Relaxed structures from a DFT study of these cases:
- tricarbonyl(trimethylenemethane)ruthenium adsorbed on a full inhibitor layer of 1-hexene (bound by BuCHCH2 → C6H11* + ½ H2; 4.4 per nm²) on bare Ru(0001)
- the reaction Ru(tmm)(CO)3 → Ru(tmm)(CO)2* + CO* (Ru(tmm)(CO)3 = tricarbonyl(trimethylenemethane)ruthenium) at a full inhibitor layer of 1-hexene (bound by BuCHCH2 → C6H11* + ½ H2; 4.4 per nm²) on bare Ru(0001)
- the reaction Ru(tmm)(CO)3 → C7H5O3Ru* + H* (by C-H scission; Ru(tmm)(CO)3 = tricarbonyl(trimethylenemethane)ruthenium) at a full inhibitor layer of 1-hexene (bound by BuCHCH2 → C6H11* + ½ H2; 4.4 per nm²) on bare Ru(0001)
- tricarbonyl(trimethylenemethane)ruthenium adsorbed on a full inhibitor layer of 1-hexene (bound by BuCHCH2 → C6H11* + ½ H2; 4.4 per nm²), less one molecule per cell, on bare Ru(0001)
- the reaction Ru(tmm)(CO)3 → C7H5O3Ru* + H* (by C-H scission; Ru(tmm)(CO)3 = tricarbonyl(trimethylenemethane)ruthenium) at a full inhibitor layer of 1-hexene (bound by BuCHCH2 → C6H11* + ½ H2; 4.4 per nm²), less one molecule per cell, on bare Ru(0001)
- the reaction Ru(tmm)(CO)3 → Ru(tmm)(CO)2* + CO* (Ru(tmm)(CO)3 = tricarbonyl(trimethylenemethane)ruthenium) at a full inhibitor layer of 1-hexene (bound by BuCHCH2 → C6H11* + ½ H2; 4.4 per nm²), less one molecule per cell, on bare Ru(0001)

They can include metastable forms and reference structures, such as a clean host or a free molecule. Learned potentials proposed many of the starting structures, and made any amorphous part.

A slab (C49H83O3Ru101), relaxed in r2SCAN+rVV10 with the first 50 atoms held:
236
Lattice="13.485 0 0 -6.7425 11.6784 0 0 0 30" pbc="T T F"
Ru 0 1.557 6
Ru 2.697 1.557 6
Ru 5.394 1.557 6
Ru 8.091 1.557 6
Ru 10.788 1.557 6
Ru -1.349 3.893 6
Ru 1.348 3.893 6
Ru 4.045 3.893 6
Ru 6.742 3.893 6
Ru 9.439 3.893 6
Ru -2.697 6.229 6
Ru 0 6.229 6
Ru 2.697 6.229 6
Ru 5.394 6.229 6
Ru 8.091 6.229 6
Ru -4.046 8.564 6
Ru -1.349 8.564 6
Ru 1.348 8.564 6
Ru 4.045 8.564 6
Ru 6.742 8.564 6
Ru -5.394 10.9 6
Ru -2.697 10.9 6
Ru 0 10.9 6
Ru 2.697 10.9 6
Ru 5.394 10.9 6
Ru 1.348 0.779 8.126
Ru 4.045 0.779 8.126
Ru 6.742 0.779 8.126
Ru 9.439 0.779 8.126
Ru 12.136 0.779 8.126
Ru 0 3.114 8.126
Ru 2.697 3.114 8.126
Ru 5.394 3.114 8.126
Ru 8.091 3.114 8.126
Ru 10.788 3.114 8.126
Ru -1.349 5.45 8.126
Ru 1.348 5.45 8.126
Ru 4.045 5.45 8.126
Ru 6.742 5.45 8.126
Ru 9.439 5.45 8.126
Ru -2.697 7.786 8.126
Ru 0 7.786 8.126
Ru 2.697 7.786 8.126
Ru 5.394 7.786 8.126
Ru 8.091 7.786 8.126
Ru -4.046 10.121 8.126
Ru -1.349 10.121 8.126
Ru 1.348 10.121 8.126
Ru 4.045 10.121 8.126
Ru 6.742 10.121 8.126
Ru 2.705 1.553 10.202
Ru 5.393 1.571 10.233
Ru 10.772 1.555 10.24
Ru -1.343 3.864 10.233
Ru 6.737 3.919 10.223
Ru -2.702 6.228 10.186
Ru 0.032 6.228 10.245
Ru 2.703 6.224 10.189
Ru -4.041 8.55 10.246
Ru -1.356 8.57 10.242
Ru 1.367 8.558 10.248
Ru 4.028 8.563 10.233
Ru -5.382 10.9 10.239
Ru -2.705 10.89 10.231
Ru -0.015 10.916 10.244
Ru 2.697 10.918 10.225
Ru 5.39 10.901 10.241
Ru -0.003 1.548 10.254
Ru 8.072 1.554 10.273
Ru 1.343 3.89 10.252
Ru 4.06 3.893 10.275
Ru 9.444 3.894 10.261
Ru 5.387 6.225 10.25
Ru 8.106 6.244 10.301
Ru 6.757 8.544 10.293
Ru 1.303 0.767 12.326
Ru 3.999 0.764 12.343
Ru 6.726 0.762 12.302
Ru 9.432 0.811 12.286
Ru 0.012 3.132 12.28
Ru 2.666 3.053 12.298
Ru 8.099 3.11 12.336
Ru 10.774 3.077 12.283
Ru -1.285 5.403 12.254
Ru 4.025 5.464 12.312
Ru 0.003 7.792 12.259
Ru -1.36 10.118 12.283
Ru 1.308 10.128 12.337
Ru 3.993 10.153 12.285
Ru 6.735 10.169 12.274
Ru 12.123 0.819 12.387
Ru 1.333 5.446 12.367
Ru 6.682 5.403 12.398
Ru 9.541 5.401 12.413
Ru -2.608 7.827 12.436
Ru 5.398 7.785 12.366
Ru -4.047 10.055 12.415
Ru 5.404 3.102 12.482
Ru 2.706 7.861 12.459
Ru 7.983 7.881 12.627
H 8.181 6.127 13.206
C -2.479 6.251 13.724
C 2.615 6.334 13.789
C 0.093 0.248 13.876
C 4.978 1.749 13.926
C 6.67 3.894 13.899
C 2.57 9.334 13.851
H -1.374 5.801 13.978
C -2.902 9.159 13.957
H 7.729 3.348 14.097
C 6.577 7.514 14.094
H 2.983 2.62 14.203
H 3.565 5.781 14.162
H 3.483 9.948 14.182
C 3.597 1.661 14.276
H 8.901 7.914 14.277
H 6.856 10.88 14.284
C -4.246 8.997 14.402
C 1.453 5.996 14.529
H 5.67 9.435 14.517
C 1.393 9.744 14.529
C 12.664 1.098 14.556
H 5.718 1.284 14.598
C 10.104 5.599 14.591
H 6.661 6.565 14.626
C 5.597 8.357 14.62
H -2.184 9.681 14.608
H -0.522 2.146 14.672
H 0.735 6.809 14.686
H 0.66 8.97 14.76
H -2.087 3.931 14.891
H 8.714 0.064 15.033
H 2.16 0.353 15.091
H 9.337 6.209 15.059
C 6.32 4.366 15.247
H 4.268 3.679 15.299
C 3.077 0.838 15.426
C 10.565 4.424 15.415
C 1.353 10.933 15.449
H 4.593 11.319 15.405
H 9.779 3.666 15.508
H 2.252 4.278 15.503
H 0.327 11.315 15.478
H 3.816 0.05 15.612
H 0.507 4.412 15.621
C 1.438 4.992 15.646
C 11.785 0.603 15.677
H 4.589 6.831 15.706
C -4.805 9.441 15.73
H 7.59 9.425 15.69
H 10.952 1.3 15.83
C 5.024 4.223 15.839
C 4.761 7.906 15.78
H 3.773 8.379 15.766
H -4.506 10.46 15.941
H 8.285 4.987 15.957
C 7.239 4.949 16.2
H -2.34 7.989 16.381
H 4.652 5.03 16.462
H 1.899 2.224 16.579
C 2.782 1.59 16.724
H -1.823 5.756 16.709
C -2.474 4.878 16.805
H 6.875 5.802 16.765
H 8.79 7.54 16.789
H 6.599 11.341 16.809
H 2.385 6.431 16.938
C -4.347 8.574 16.911
H 2.875 10.349 16.854
C 1.81 10.61 16.872
C 12.593 0.448 16.97
H 3.607 2.265 16.961
C 1.579 5.69 17.005
H -2.462 9.605 17.05
H -0.324 1.369 17.148
Ru 6.517 3.105 17.072
H -0.784 3.6 17.102
H 6.471 7.8 17.091
C 5.455 8.209 17.11
H 1.334 8.525 17.11
H 0.663 6.259 17.214
C -2.841 8.581 17.155
H 5.572 9.292 17.232
C 5.892 1.308 17.276
H -0.034 9.598 17.334
H 10.131 5.213 17.369
O 5.635 0.215 17.544
H 11.172 2.864 17.524
C 1.034 9.483 17.545
H 1.732 11.52 17.476
C -1.747 3.794 17.586
H 1.615 0.11 17.782
H -4.855 8.959 17.806
C 2.554 0.652 17.91
C 8.164 2.605 17.871
H -3.401 11.573 17.923
H 2.815 4.222 17.966
H 4.596 6.544 18.147
H 4.513 10.847 18.077
C 11.77 0.125 18.21
H 1.102 3.958 18.178
C 1.869 4.738 18.157
H 10.98 0.87 18.332
C 4.697 7.626 18.293
H 3.676 8.023 18.296
O 9.092 2.372 18.514
C -2.48 8.055 18.538
C 5.784 3.819 18.645
H -2.916 7.07 18.715
H -1.399 7.968 18.665
C -1.539 4.168 19.044
H -1.019 5.125 19.132
C 1.256 9.467 19.052
C 2.547 1.381 19.247
H 1.749 2.126 19.292
H -2.853 8.726 19.316
H 2.322 9.452 19.295
H 3.492 1.906 19.41
H 6.665 10.992 19.387
C 12.623 0.072 19.47
C 1.93 5.432 19.51
H 2.728 6.175 19.537
H 0.799 8.595 19.525
H 0.83 10.362 19.511
H -0.369 1.03 19.648
H -0.949 3.419 19.577
O 5.327 4.217 19.623
H 10.986 4.262 19.557
H 6.393 7.511 19.634
C 5.369 7.896 19.629
H 0.993 5.947 19.734
H 5.414 8.967 19.837
H 2.399 0.688 20.077
H 2.119 4.716 20.312
H 5.279 11.516 20.35
H 4.834 7.415 20.45

A slab (C49H83O3Ru101), relaxed in r2SCAN+rVV10 with the first 50 atoms held:
236
Lattice="13.485 0 0 -6.7425 11.6784 0 0 0 30" pbc="T T F"
Ru 0 1.557 6
Ru 2.697 1.557 6
Ru 5.394 1.557 6
Ru 8.091 1.557 6
Ru 10.788 1.557 6
Ru -1.349 3.893 6
Ru 1.348 3.893 6
Ru 4.045 3.893 6
Ru 6.742 3.893 6
Ru 9.439 3.893 6
Ru -2.697 6.229 6
Ru 0 6.229 6
Ru 2.697 6.229 6
Ru 5.394 6.229 6
Ru 8.091 6.229 6
Ru -4.046 8.564 6
Ru -1.349 8.564 6
Ru 1.348 8.564 6
Ru 4.045 8.564 6
Ru 6.742 8.564 6
Ru -5.394 10.9 6
Ru -2.697 10.9 6
Ru 0 10.9 6
Ru 2.697 10.9 6
Ru 5.394 10.9 6
Ru 1.348 0.779 8.126
Ru 4.045 0.779 8.126
Ru 6.742 0.779 8.126
Ru 9.439 0.779 8.126
Ru 12.136 0.779 8.126
Ru 0 3.114 8.126
Ru 2.697 3.114 8.126
Ru 5.394 3.114 8.126
Ru 8.091 3.114 8.126
Ru 10.788 3.114 8.126
Ru -1.349 5.45 8.126
Ru 1.348 5.45 8.126
Ru 4.045 5.45 8.126
Ru 6.742 5.45 8.126
Ru 9.439 5.45 8.126
Ru -2.697 7.786 8.126
Ru 0 7.786 8.126
Ru 2.697 7.786 8.126
Ru 5.394 7.786 8.126
Ru 8.091 7.786 8.126
Ru -4.046 10.121 8.126
Ru -1.349 10.121 8.126
Ru 1.348 10.121 8.126
Ru 4.045 10.121 8.126
Ru 6.742 10.121 8.126
Ru 2.707 1.557 10.203
Ru 5.393 1.573 10.236
Ru 10.774 1.555 10.241
Ru -1.343 3.868 10.236
Ru 6.736 3.915 10.217
Ru -2.696 6.228 10.185
Ru 2.705 6.225 10.191
Ru -4.033 8.547 10.248
Ru 4.031 8.56 10.24
Ru -5.383 10.906 10.244
Ru -2.706 10.9 10.245
Ru -0.012 10.918 10.247
Ru 2.701 10.918 10.23
Ru 5.392 10.902 10.24
Ru 0 1.548 10.255
Ru 8.074 1.556 10.276
Ru 1.34 3.894 10.255
Ru 4.061 3.896 10.28
Ru 9.442 3.896 10.265
Ru 0.032 6.232 10.252
Ru 5.384 6.225 10.251
Ru 8.107 6.23 10.277
Ru -1.354 8.561 10.255
Ru 1.366 8.563 10.252
Ru 6.737 8.552 10.263
Ru 1.31 0.773 12.322
Ru 3.999 0.778 12.349
Ru 6.736 0.766 12.304
Ru 9.434 0.813 12.289
Ru 0.009 3.138 12.282
Ru 2.666 3.061 12.298
Ru 8.092 3.11 12.34
Ru 10.774 3.077 12.283
Ru -1.29 5.413 12.262
Ru 4.032 5.476 12.32
Ru 0.012 7.79 12.27
Ru -1.357 10.122 12.3
Ru 1.322 10.144 12.345
Ru 4.01 10.151 12.288
Ru 6.754 10.152 12.265
Ru 12.133 0.822 12.384
Ru 6.685 5.403 12.382
Ru 9.534 5.413 12.41
Ru 1.335 5.453 12.373
Ru -2.66 7.85 12.437
Ru 5.421 7.801 12.387
Ru 7.998 7.851 12.379
Ru -4.023 10.073 12.356
Ru 5.392 3.099 12.492
Ru 2.708 7.869 12.453
H 8.184 6.166 13.158
C -2.499 6.275 13.716
C 2.624 6.355 13.79
C 0.12 0.294 13.893
C 6.655 3.913 13.897
C 2.568 9.317 13.87
C 4.911 1.782 13.956
H -1.387 5.831 13.975
C -2.72 9.244 13.982
H 7.712 3.375 14.104
C 6.811 7.692 14.073
H 2.89 2.607 14.204
H 3.574 5.82 14.179
H 3.473 9.909 14.229
C 3.527 1.662 14.287
H -1.808 9.827 14.326
H 6.925 10.961 14.356
C 12.669 1.17 14.514
C 1.457 6.031 14.527
H 5.776 9.564 14.466
C 1.372 9.701 14.524
H 5.645 1.322 14.636
H -0.514 2.22 14.628
C 10.088 5.636 14.596
H 6.924 6.758 14.631
C 5.783 8.485 14.593
H 0.738 6.846 14.666
H 0.625 8.919 14.67
H -4.493 8.44 14.77
H -2.13 3.945 14.868
H 9.321 6.259 15.046
C -3.652 9.097 14.98
H 2.231 0.184 15.159
C 6.294 4.427 15.226
H 4.241 3.752 15.251
H 4.522 11.427 15.278
H 2.055 11.567 15.318
C 10.55 4.458 15.417
H 0.322 11.316 15.437
C 3.045 0.843 15.465
H 9.752 3.716 15.536
H 2.246 4.326 15.529
C 1.291 10.81 15.536
C 11.74 0.683 15.598
H 3.884 0.201 15.734
H 10.928 1.405 15.742
H 0.507 4.494 15.678
C 1.448 5.058 15.668
H 4.79 6.957 15.692
C 4.991 4.293 15.804
C 5.004 8.023 15.791
H 8.265 5.015 15.948
H 4.034 8.53 15.852
C 7.216 4.99 16.184
H 1.689 2.208 16.444
H 4.613 5.108 16.414
C -3.574 9.522 16.4
H -2.722 10.177 16.586
C 2.606 1.655 16.687
H -1.745 5.744 16.673
H -4.481 10.078 16.664
H 6.516 11.371 16.737
C -2.429 4.894 16.795
H 6.861 5.836 16.761
H 0.484 8.369 16.766
C 12.473 0.439 16.915
H 3.369 2.404 16.919
H 2.409 6.551 16.903
H -0.776 3.553 17.049
C 1.628 5.787 17.008
H 6.785 7.807 16.981
C 1.427 10.291 16.971
Ru 6.454 3.158 17.056
H -4.281 7.595 17.092
H -2.538 7.784 17.143
C 5.79 8.255 17.086
H -0.632 9.684 17.077
H 2.413 9.827 17.099
H -0.492 1.352 17.225
H 0.705 6.329 17.248
H 5.964 9.325 17.235
C 5.79 1.388 17.325
C -3.481 8.308 17.33
H 10.211 5.266 17.388
C 0.348 9.283 17.352
H 11.165 2.874 17.515
C -1.72 3.784 17.556
H 1.539 0.106 17.743
O 5.524 0.316 17.663
H 1.394 11.142 17.661
C 8.108 2.625 17.822
H 4.371 10.681 17.751
C 2.375 0.786 17.924
H 2.921 4.347 17.931
C 4.818 11.641 18.035
H 3.249 0.153 18.082
H 10.725 0.658 18.148
H 4.771 6.64 18.067
H 1.222 4.058 18.197
C 1.974 4.849 18.153
C 5.086 7.664 18.301
O 9.051 2.372 18.434
H 4.161 8.224 18.491
C 5.746 3.885 18.633
C -3.572 8.703 18.798
C 0.368 8.942 18.834
C -1.458 4.151 19.008
H -4.528 9.212 18.973
H -2.789 9.437 19.023
H 1.191 2.161 19.124
H -0.891 5.083 19.083
H -0.377 8.182 19.083
H 1.346 8.556 19.134
C 2.11 1.576 19.197
H 6.427 10.854 19.262
H 2.928 2.269 19.409
H 6.855 7.041 19.378
H 0.158 9.828 19.438
C 5.552 11.502 19.361
H -0.89 3.376 19.528
H -2.4 4.289 19.544
C 2.07 5.54 19.504
H 2.848 6.307 19.5
H 9.265 6.763 19.523
C 5.957 7.642 19.548
O 5.307 4.278 19.622
H -2.478 7.008 19.593
H 12.65 0.795 19.711
C -3.442 7.505 19.727
H 1.128 6.027 19.768
H 6.277 8.648 19.827
H 2.006 0.907 20.054
H 4.909 11.082 20.138
H 2.315 4.828 20.294
H 5.429 7.207 20.398
H -3.526 7.796 20.775

A slab (C42H77Ru100), relaxed in r2SCAN+rVV10 with the first 50 atoms held:
219
Lattice="13.485 0 0 -6.7425 11.6784 0 0 0 27.5" pbc="T T F"
Ru 0 1.557 6
Ru 2.697 1.557 6
Ru 5.394 1.557 6
Ru 8.091 1.557 6
Ru 10.788 1.557 6
Ru -1.349 3.893 6
Ru 1.348 3.893 6
Ru 4.045 3.893 6
Ru 6.742 3.893 6
Ru 9.439 3.893 6
Ru -2.697 6.229 6
Ru 0 6.229 6
Ru 2.697 6.229 6
Ru 5.394 6.229 6
Ru 8.091 6.229 6
Ru -4.046 8.564 6
Ru -1.349 8.564 6
Ru 1.348 8.564 6
Ru 4.045 8.564 6
Ru 6.742 8.564 6
Ru -5.394 10.9 6
Ru -2.697 10.9 6
Ru 0 10.9 6
Ru 2.697 10.9 6
Ru 5.394 10.9 6
Ru 1.348 0.779 8.126
Ru 4.045 0.779 8.126
Ru 6.742 0.779 8.126
Ru 9.439 0.779 8.126
Ru 12.136 0.779 8.126
Ru 0 3.114 8.126
Ru 2.697 3.114 8.126
Ru 5.394 3.114 8.126
Ru 8.091 3.114 8.126
Ru 10.788 3.114 8.126
Ru -1.349 5.45 8.126
Ru 1.348 5.45 8.126
Ru 4.045 5.45 8.126
Ru 6.742 5.45 8.126
Ru 9.439 5.45 8.126
Ru -2.697 7.786 8.126
Ru 0 7.786 8.126
Ru 2.697 7.786 8.126
Ru 5.394 7.786 8.126
Ru 8.091 7.786 8.126
Ru -4.046 10.121 8.126
Ru -1.349 10.121 8.126
Ru 1.348 10.121 8.126
Ru 4.045 10.121 8.126
Ru 6.742 10.121 8.126
Ru 2.708 1.551 10.216
Ru 5.393 1.574 10.244
Ru -1.346 3.878 10.244
Ru 4.047 3.908 10.25
Ru 6.751 3.894 10.219
Ru 9.44 3.897 10.249
Ru -2.696 6.225 10.182
Ru 2.702 6.224 10.191
Ru -4.028 8.559 10.244
Ru 4.032 8.558 10.247
Ru -5.385 10.904 10.249
Ru 2.701 10.913 10.232
Ru -0.002 1.551 10.266
Ru 8.079 1.551 10.273
Ru 10.775 1.553 10.253
Ru 1.337 3.888 10.256
Ru 0.017 6.231 10.263
Ru 5.377 6.228 10.254
Ru 8.116 6.237 10.258
Ru -1.353 8.559 10.254
Ru 1.358 8.561 10.26
Ru 6.737 8.566 10.26
Ru -2.705 10.905 10.252
Ru -0.012 10.925 10.269
Ru 5.388 10.902 10.253
Ru 1.314 0.759 12.338
Ru 6.736 0.801 12.333
Ru 9.414 0.824 12.299
Ru -0.002 3.14 12.292
Ru 2.66 3.063 12.296
Ru 8.108 3.112 12.286
Ru 10.762 3.075 12.287
Ru 5.409 3.174 12.322
Ru -1.338 5.416 12.296
Ru 4.02 5.444 12.326
Ru 6.737 5.423 12.308
Ru -0.006 7.784 12.285
Ru 8.02 7.765 12.322
Ru -1.361 10.106 12.308
Ru 4.02 10.131 12.312
Ru 6.741 10.143 12.299
Ru 4.013 0.801 12.364
Ru 12.128 0.81 12.398
Ru 1.308 5.439 12.364
Ru 9.436 5.417 12.362
Ru -2.68 7.822 12.448
Ru 5.423 7.794 12.372
Ru -4.032 10.078 12.377
Ru 1.324 10.14 12.364
Ru 2.695 7.863 12.453
C -2.681 6.227 13.743
C 2.595 6.327 13.769
C 6.826 7.095 13.848
C 0.12 0.165 13.859
C 5.147 1.906 13.861
C 2.602 9.305 13.871
C -2.783 9.196 13.977
H -1.631 5.727 14.055
H 3.16 2.726 14.241
H 3.537 5.754 14.15
H 6.802 5.981 14.176
H 3.548 9.86 14.22
H 6.855 10.758 14.223
C 3.789 1.784 14.296
H -1.884 9.754 14.373
H 5.914 1.399 14.48
C 9.78 5.644 14.542
C 1.425 5.999 14.507
C 12.702 0.965 14.602
C 5.945 7.859 14.636
H -4.659 8.486 14.63
C 1.431 9.732 14.55
H -0.515 2.016 14.737
H 0.711 6.818 14.652
H 0.674 8.969 14.741
H 6.188 8.911 14.77
H 10.777 3.776 14.866
H 9.007 6.304 14.931
C -3.843 9.169 14.861
H 2.245 11.556 15.291
H 2.49 0.45 15.355
C 10.048 4.423 15.383
H 0.499 11.46 15.394
C 3.425 0.991 15.523
H 9.13 3.829 15.473
C 1.418 10.876 15.528
H 4.783 11.078 15.475
H 4.214 0.243 15.645
H 0.527 4.356 15.572
H 2.286 4.379 15.589
C 1.399 5.02 15.646
H 4.926 6.237 15.602
C 11.894 0.399 15.736
C 5.096 7.311 15.745
H 4.11 7.795 15.732
H 11.013 1.025 15.918
C -3.851 9.619 16.283
H -4.774 10.165 16.513
H -3.014 10.278 16.504
H 2.41 2.45 16.736
H -2.045 5.44 16.682
C 3.31 1.828 16.798
C 10.579 4.764 16.777
H 0.024 8.832 16.826
H 6.832 11.298 16.831
H 4.162 2.517 16.867
C 12.739 0.31 17.011
H -1.654 3.047 17.037
C 1.364 5.76 16.987
H 2.139 6.537 16.99
H 8.913 7.693 16.953
H -2.828 7.862 16.996
C 1.492 10.409 16.985
H 0.406 6.29 17.08
C 5.758 7.543 17.107
H 2.35 9.736 17.11
H -0.284 1.286 17.214
H 6.679 6.95 17.161
C -3.765 8.393 17.201
H 6.067 8.595 17.188
H 9.815 5.32 17.333
H -0.631 10.385 17.312
H 10.173 2.801 17.547
C 0.221 9.707 17.456
C 10.995 3.527 17.559
H 1.681 11.274 17.632
H 2.414 0.258 17.964
H 4.781 10.547 18.047
H 4.155 0.359 18.119
C 3.244 0.967 18.056
H 0.822 4.032 18.143
H 2.54 4.36 18.1
C 1.561 4.843 18.184
H 4.508 6.157 18.177
H 3.949 7.817 18.228
C 5.216 11.537 18.237
C 4.851 7.194 18.279
H 11.11 0.535 18.394
C -3.842 8.758 18.677
H -4.802 9.249 18.876
C 0.299 9.273 18.912
H -3.068 9.498 18.909
C -2.095 3.832 18.997
H -1.3 4.58 19.032
H 1.135 8.588 19.067
H -0.612 8.763 19.232
C 3.079 1.766 19.34
H 2.131 2.309 19.345
H 9.025 6.8 19.369
H -2.719 7.059 19.424
H 6.92 10.801 19.357
H 3.881 2.5 19.458
H 11.748 2.94 19.515
C 1.463 5.568 19.517
C 6.085 11.495 19.486
H 10.542 4.23 19.56
H 0.491 6.053 19.634
H 2.228 6.345 19.593
C 5.536 7.385 19.625
C -3.687 7.543 19.582
H 0.449 10.133 19.57
H -0.229 0.801 19.696
H 6.405 6.729 19.717
H 5.885 8.414 19.741
H 3.091 1.114 20.216
H 1.599 4.884 20.358
H 5.521 11.18 20.366
H 4.863 7.165 20.456
H -3.762 7.811 20.637

A slab (C43H72O3Ru101), relaxed in r2SCAN+rVV10 with the first 50 atoms held:
219
Lattice="13.485 0 0 -6.7425 11.6784 0 0 0 27.5" pbc="T T F"
Ru 0 1.557 6
Ru 2.697 1.557 6
Ru 5.394 1.557 6
Ru 8.091 1.557 6
Ru 10.788 1.557 6
Ru -1.349 3.893 6
Ru 1.348 3.893 6
Ru 4.045 3.893 6
Ru 6.742 3.893 6
Ru 9.439 3.893 6
Ru -2.697 6.229 6
Ru 0 6.229 6
Ru 2.697 6.229 6
Ru 5.394 6.229 6
Ru 8.091 6.229 6
Ru -4.046 8.564 6
Ru -1.349 8.564 6
Ru 1.348 8.564 6
Ru 4.045 8.564 6
Ru 6.742 8.564 6
Ru -5.394 10.9 6
Ru -2.697 10.9 6
Ru 0 10.9 6
Ru 2.697 10.9 6
Ru 5.394 10.9 6
Ru 1.348 0.779 8.126
Ru 4.045 0.779 8.126
Ru 6.742 0.779 8.126
Ru 9.439 0.779 8.126
Ru 12.136 0.779 8.126
Ru 0 3.114 8.126
Ru 2.697 3.114 8.126
Ru 5.394 3.114 8.126
Ru 8.091 3.114 8.126
Ru 10.788 3.114 8.126
Ru -1.349 5.45 8.126
Ru 1.348 5.45 8.126
Ru 4.045 5.45 8.126
Ru 6.742 5.45 8.126
Ru 9.439 5.45 8.126
Ru -2.697 7.786 8.126
Ru 0 7.786 8.126
Ru 2.697 7.786 8.126
Ru 5.394 7.786 8.126
Ru 8.091 7.786 8.126
Ru -4.046 10.121 8.126
Ru -1.349 10.121 8.126
Ru 1.348 10.121 8.126
Ru 4.045 10.121 8.126
Ru 6.742 10.121 8.126
Ru 2.711 1.557 10.208
Ru 5.383 1.557 10.226
Ru 10.773 1.552 10.248
Ru -1.352 3.89 10.245
Ru 6.74 3.9 10.236
Ru -2.7 6.222 10.187
Ru 2.7 6.228 10.192
Ru -1.352 8.549 10.246
Ru -5.395 10.912 10.241
Ru -2.704 10.916 10.233
Ru 2.7 10.905 10.23
Ru -0.004 1.549 10.263
Ru 8.084 1.551 10.264
Ru 1.334 3.898 10.252
Ru 4.056 3.901 10.274
Ru 9.433 3.902 10.259
Ru 0.008 6.235 10.264
Ru 5.394 6.233 10.253
Ru 8.105 6.227 10.278
Ru 4.039 8.547 10.255
Ru -4.038 8.553 10.257
Ru 1.364 8.555 10.266
Ru 6.74 8.583 10.263
Ru 0.005 10.908 10.251
Ru 5.4 10.902 10.251
Ru 6.759 0.783 12.311
Ru 9.429 0.822 12.297
Ru -0.001 3.133 12.286
Ru 2.65 3.09 12.27
Ru 8.115 3.124 12.298
Ru 10.754 3.083 12.287
Ru -1.35 5.426 12.318
Ru 4.062 5.452 12.325
Ru 6.733 5.459 12.296
Ru 0.008 7.783 12.291
Ru 5.464 7.779 12.299
Ru 8.028 7.785 12.292
Ru -1.342 10.09 12.293
Ru 4.045 10.107 12.323
Ru 6.734 10.126 12.318
Ru 1.347 0.767 12.357
Ru 3.985 0.788 12.364
Ru 12.131 0.819 12.382
Ru 5.416 3.147 12.368
Ru 1.325 5.438 12.363
Ru 9.401 5.441 12.393
Ru -4.028 10.125 12.371
Ru 1.34 10.114 12.371
Ru -2.682 7.844 12.466
Ru 2.699 7.822 12.532
C 5.281 1.52 13.741
C 2.679 6.205 13.792
C -2.695 6.277 13.753
C 0.111 0.269 13.892
C -2.736 9.299 13.868
C 2.66 9.324 13.88
H 6.215 0.842 14.055
H -1.675 5.733 14.084
H 3.708 5.651 14.092
H -1.751 9.849 14.164
H 3.64 9.905 14.169
H 6.822 10.917 14.346
C 12.706 1.203 14.498
H -0.424 2.243 14.545
C 5.286 2.689 14.553
H 2.283 3.604 14.64
C 1.614 5.641 14.551
C 9.728 5.841 14.584
C -3.826 9.798 14.616
C 1.55 9.826 14.602
H -4.629 9.099 14.849
H 9.047 0.108 14.947
H 4.327 3.072 14.893
H 9.012 6.603 14.89
H 5.262 7.246 14.879
H 0.787 9.104 14.896
H 7.37 2.595 15.017
H 0.877 6.332 14.96
H 10.386 3.863 15.105
H 0.714 3.894 15.348
C 1.723 4.32 15.273
H -2.831 11.565 15.258
H 6.398 5.916 15.446
C 6.44 2.964 15.477
C 1.65 11.063 15.457
H 0.667 11.541 15.518
H -4.56 11.605 15.505
H 6.572 4.043 15.598
C 9.929 4.738 15.589
C 6.021 6.922 15.587
C -3.684 10.951 15.572
H 4.723 11.506 15.57
C 11.832 0.852 15.675
H 10.945 1.498 15.695
H 5.48 9.491 15.672
H 8.958 4.403 15.969
C 6.847 7.91 16.203
H -1.647 5.362 16.364
C 6.198 9.164 16.414
H 3.358 4.739 16.633
H -2.675 8.539 16.627
H 3.124 2.301 16.659
C 2.348 4.311 16.669
C -2.663 5.197 16.748
H -1.478 9.809 16.709
H 6.099 1.253 16.754
H 3.071 10.191 16.833
H 0.094 0.476 16.869
C 6.263 2.334 16.86
C 2.165 10.808 16.876
C 12.624 1.008 16.976
H 1.426 2.412 17.022
O 2.49 7.498 17.009
H 6.712 9.941 16.967
C -3.488 10.492 17.023
H -0.594 2.065 17.098
H -3.004 6.173 17.116
C 2.389 2.887 17.223
H 8.071 6.441 17.226
C -2.396 9.441 17.183
H 9.216 0.087 17.31
H 8.366 2.204 17.269
H 5.358 2.734 17.332
H 1.763 4.955 17.337
C 7.666 7.445 17.281
C 3.596 7.536 17.302
H 0.797 9.217 17.387
H -4.433 10.099 17.417
H 11.024 3.197 17.496
H -3.246 11.371 17.634
Ru 5.467 7.479 17.699
C 7.465 2.592 17.759
H 7.613 3.675 17.842
C 1.143 10.166 17.804
C 10.868 4.202 17.9
H 8.243 8.159 17.854
H 0.261 10.814 17.853
H 4.862 11.167 18.112
C 11.926 0.528 18.241
H 11.011 1.109 18.402
H 9.892 4.178 18.397
H -0.538 4.468 18.45
C 5.449 5.788 18.574
C -2.12 9.087 18.636
C 2.684 2.808 18.713
H -1.333 8.334 18.723
C -1.528 4.526 18.912
H 3.66 3.229 18.956
H 7.18 0.911 19.096
H 2.67 1.774 19.065
C 7.323 1.991 19.149
H -3.016 8.688 19.121
O 5.512 4.804 19.156
H 2.548 9.262 19.189
C 1.696 9.945 19.205
H -1.805 9.966 19.205
H 0.239 0.015 19.338
H 1.934 3.361 19.287
H -1.648 5.539 19.306
C 5.455 8.482 19.328
C 12.836 0.642 19.457
H -0.305 1.671 19.591
H 2.044 10.885 19.641
H 6.462 2.415 19.67
H 8.209 2.179 19.76
H -1.542 3.836 19.758
H 0.944 9.523 19.875
O 5.459 9.107 20.287
H 12.331 0.329 20.372
